Calculated properties

Q: What does r2SCAN + T-matrix and Boltzmann transport give for oxygen-site nitrogen (NO) in alpha-alumina (R-3c) (neutral, 1 unpaired electron, 1e20 defects/cm³, averaged over directions) (remark: this method missed its lab check; leaves out scattering by the defect's spin or reorientation)?
A: The lattice thermal conductivity at 200 K is 73.7 W/(m K), the lattice thermal conductivity at 400 K is 26.4 W/(m K) and the lattice thermal conductivity at 600 K is 16.8 W/(m K).

Q: What does HSE06 on r2SCAN geometries give for an O atom (bonded to 1 In, 2 Ga and 1 Zn; 3.61 Å from the defect) at interstitial H (charge +1; as a hydroxyl; nearest metals Zn at 2.5 Å, In at 2.7 Å, Ga at 3.2 Å, Ga at 3.4 Å and Zn at 3.5 Å) in amorphous InGaZnO4 of low density (5.24 g/cm³) (remark: such values missed their lab check; a learned potential made the glass)?
A: The quadrupole coupling C_Q of ¹⁷O is -3.15 MHz.

Q: What does r2SCAN on HSE06 geometries give for Cu on Hf's site in monoclinic HfO2 (P21/c) (charge +1, spin 1, about C1 symmetry, nucleus: Cu with 4 O at 1.80 to 1.84 Å, part of the defect, 1.84 Å from the atom with the most spin) (remark: transition-metal guests' couplings missed their lab check; a lower, rearranged state exists; the ground state is unsure)?
A: The isotropic ⁶³Cu hyperfine coupling a is -47.9 MHz and the axial ⁶³Cu hyperfine coupling b (A∥ = a + 2b) is 11.4 MHz.

Q: What does r²SCAN give for gadolinium on a lattice site (GdSi) in Si (silicon) (charge +1, Gd relaxed off the site)?
A: The distance from Gd to Si (the 2 nearest Si among the neighbors of Gd and of its starting site) is 2.69 Å, the stretching force constant between Gd and Si (the 2 nearest Si among the neighbors of Gd and of its starting site) is 6.6 eV/Å², the distance from Gd to Si (the 3rd to 4th nearest Si among the neighbors of Gd and of its starting site) is 2.87 Å and the stretching force constant between Gd and Si (the 3rd to 4th nearest Si among the neighbors of Gd and of its starting site) is 4.8 eV/Å².

Task: estimate the rev-vdW-DF2 result for SiI3CH2CHCH2 adsorption on Si-terminated MnP-type RhSi(011), axes ordered b < a < c.
Answer: zero-point energy change on adsorption 0.02 eV, net Bader charge on the adsorbate -1.08 e, work function change on adsorption (one adsorbate per 1.58 nm²) -0.33 eV and highest harmonic wavenumber of the adsorbate 2961 cm-1

Q: What does B2GP-PLYP-D3(BJ)//ωB97X-D3(BJ) give for the gas-phase dissociative electron attachment e⁻ + Sn(nBu)Cl2 → SnCl2⁻ + nBu (remark: not checked against measurements)?
A: The thermochemical threshold energy at 0 K is -0.70 eV.

Task: estimate the r²SCAN result for an O atom (bonded to 2 Ga; 2.95 Å from the defect) at interstitial H (charge -1; as H on metal; nearest metals Ga at 1.5 Å, Zn at 2.6 Å, Ga at 3.0 Å, Ga at 3.0 Å and Ga at 3.1 Å) in amorphous In-Ga-Zn-O (In:Ga:Zn = 1:3:2) (remark: such values missed their lab check; a learned potential made the glass; usually not the lowest form at this charge; the sign means little, as η is near 1).
Answer: quadrupole coupling C_Q of ¹⁷O -5.32 MHz and field-gradient asymmetry η 0.92

Task: estimate the HSE result for the nitrogen-phosphorus pair (NC–PSi) in 4H-silicon carbide (in its lowest form at each charge) (remark: not checked against measurements).
Answer: lowest principal value of the elastic dipole (positive if it expands the crystal) (charge 0) -4.5 eV, middle principal value of the elastic dipole (positive if it expands the crystal) (charge 0) -3.7 eV and highest principal value of the elastic dipole (positive if it expands the crystal) (charge 0) 9.9 eV

Task: estimate the harmonic transition-state theory on rev-vdW-DF2 result for the reaction Si2H6* → SiH3SiH2* + H* on Mo(110) precovered with 10.7 O per nm² (1.12 nm² cell) (remark: this method missed its lab check on clean surfaces' barriers; the layer rearranges into a lower form than its reference; the layer rearranges into a higher form than its reference, and a lower one may exist; an adsorbed state may be short-lived; the layer has a lower arrangement that the search missed; the barrier may be too low, as DFT didn't follow the whole path).
Answer: log10 of the backward rate constant in s⁻¹ (300 °C, per site at unit coverages) 0.1

Task: estimate the harmonic transition-state theory on rev-vdW-DF2 result for SiH2OH(ads) → SiHOH(ads) + H(ads) on hexagonal MoSi2(10-11) (Si termination) (remark: this method missed its lab check on barriers; no saddle was found on the path).
Answer: log10 of the backward rate constant in s⁻¹ (300 °C, per site at unit coverages) 8.6

Task: estimate the r2SCAN+rVV10 result for (2,4-dimethylpentadienyl)(ethylcyclopentadienyl)ruthenium adsorbed on amorphous Si3N4 with 4.3 NH2 and 4.3 NH per nm² (coverage 0.86 per nm², intact) (remark: one small patch, and a learned potential made the glass; the surface is metastable, as it has a lower form).
Answer: shortest nonbonded distance from adsorbate Ru to surface H 2.87 Å, largest change in Ru-C bond length on adsorption -0.032 Å and largest change in C-C bond length on adsorption 0.010 Å

Task: estimate the optB88-vdW//rev-vdW-DF2 result for an adlayer of NH3 on Ru(10-15) (1.35 nm² cell).
Answer: mean adsorption energy per adsorbate (negative if bound) (0.7 per nm²) -1.33 eV, mean adsorption energy per adsorbate (negative if bound) (3.0 per nm²) -1.14 eV, mean adsorption energy per adsorbate (negative if bound) (4.4 per nm²) -1.02 eV and mean adsorption energy per adsorbate (negative if bound) (5.9 per nm²) -0.93 eV

Q: What does rev-vdW-DF2//r2SCAN+rVV10 give for the etch step *AlI2 + *I → AlI3(g) (the Al is an adatom, and takes I from the terrace) on Al(111) whose terrace holds 0.9 I atoms per nm² (1.10 nm² cell) (remark: not checked against measurements; a higher saddle may lie on the way)?
A: The activation barrier is 0.01 eV, the reverse barrier (from the adsorbed products) is 0.24 eV and the overall barrier (largest rise from any state to a later one, desorption included) is 1.80 eV.

Q: What does HSE06-D3(BJ)//r2SCAN+rVV10 with a ωB97M-V cluster correction give for the etch step (*O)Si(OH)3 + H2O(g) + NH3(g) → *OH + NH3(g) + Si(OH)4(g) (H2O breaking the last Si-O back bond, with NH3 as the proton's relay; once the site has reacted with 1 H2O) on α-quartz SiO2(0001) slab at a geminal hydroxyl coverage of 9.7 OH/nm² (1.44 nm² cell) (remark: not checked against measurements)?
A: The co-adsorption energy of both molecules before reaction (negative if bound) is -1.13 eV.

Task: estimate the GGA-PBEsol result for Y2B3C2 (Cmmm) (r2SCAN structure, axes a < c < b).
Answer: mean Fermi velocity 5.98 ×10⁵ m/s

Task: estimate the transition-state theory on optB88-vdW//r2SCAN+rVV10 result for the reaction N-H* + butanal → N-(butanal·H)* on AlN(0001), with NH2 on three in four of the top Al atoms and NH3 on the rest (1.00 nm² cell, gas at 10 Pa) (remark: r2SCAN+rVV10 missed its lab check on sticking probabilities; a lower, reacted state exists; the polar slab has an unscreened field).
Answer: Arrhenius activation energy of the reaction from the adsorbed state (250 °C) 0.73 eV, log10 of the rate constant of the reaction from the adsorbed state in s⁻¹ (250 °C) 3.6, log10 of the reverse rate constant in s⁻¹ (250 °C) 12.7 and log10 of the forward rate per site in s⁻¹, ignoring the reverse reaction (250 °C) -3.9